gaseous Rh(NH2)(OAc)2⁺ (cation of: bis(acetato)(amido)rhodium) was studied in ωB97M-V//ωB97X-D3(BJ), where its ground-state spin multiplicity (2S + 1) equals 2. gaseous RuHF2⁺ (cation of: difluorohydridoruthenium) was studied in ωB97M-V//ωB97X-D3(BJ), where its ground-state spin multiplicity (2S + 1) equals 3. gaseous FeH2⁺ (rearranged, cation of: iron dihydride) was studied in ωB97M-V//ωB97X-D3(BJ), where its ground-state spin multiplicity (2S + 1) equals 4. gaseous IrO2Cl2⁺ (cation of: dichlorodioxoiridium) was studied in ωB97M-V//ωB97X-D3(BJ), where its ground-state spin multiplicity (2S + 1) equals 1. Within ωB97M-V//ωB97X-D3(BJ), gaseous Ru(OMe)⁻ (anion of: methoxoruthenium) (remark: a ground state's spin is unsure) is found to have a ground-state spin multiplicity (2S + 1) of 5. Within ωB97M-V//ωB97X-D3(BJ), gaseous Zr(OH)3⁻ (anion of: trihydroxozirconium) is found to have a ground-state spin multiplicity (2S + 1) of 1. gaseous BaF⁻ (anion of: barium monofluoride) was studied in ωB97M-V//ωB97X-D3(BJ), where its ground-state spin multiplicity (2S + 1) equals 1. gaseous Ru(C2H4)(CO)2⁺ (cation of: dicarbonyl(ethylene)ruthenium) was studied in ωB97M-V//ωB97X-D3(BJ), where its ground-state spin multiplicity (2S + 1) equals 2. gaseous MoOCl(NEtMe)⁻ (anion of: chloro(ethylmethylamido)oxomolybdenum) was studied in ωB97M-V//ωB97X-D3(BJ), where its ground-state spin multiplicity (2S + 1) equals 2. gaseous WF4(OH)⁻ (anion of: tetrafluoro(hydroxo)tungsten) was studied in ωB97M-V//ωB97X-D3(BJ) (remark: a ground state's spin is unsure), where its ground-state spin multiplicity (2S + 1) equals 3. gaseous RuBr4⁻ (anion of: ruthenium tetrabromide) was studied in ωB97M-V//ωB97X-D3(BJ) (remark: a ground state's spin is unsure), where its ground-state spin multiplicity (2S + 1) equals 4. Within ωB97M-V//PBE0-D3(BJ), gaseous Cu(OAc)2 is found to have a ground-state multiplicity of 2. gaseous MoOCl(NEtMe) (name: chloro(ethylmethylamido)oxomolybdenum) was studied in ωB97M-V//ωB97X-D3(BJ) (remark: a ground state's spin is unsure), where its ground-state spin multiplicity (2S + 1) equals 3. Within ωB97M-V//ωB97X-D3(BJ), gaseous Au(CNMe)⁺ (cation of: (methyl isocyanide)gold) is found to have a ground-state spin multiplicity (2S + 1) of 1. gaseous PdF2 (name: palladium difluoride) was studied in ωB97M-V//ωB97X-D3(BJ) (remark: a ground state's spin is unsure), where its ground-state spin multiplicity (2S + 1) equals 3. gaseous Mo(NH2)5 was studied in ωB97M-V//PBE0-D3(BJ), where its ground-state multiplicity equals 2.